Compound; Symmetry; Theory; r²SCAN bandgap before the G₀W₀ correction [eV]
Y2(SeO3)2(SeO4); C2/c; derived from DFT (r2SCAN); 4.63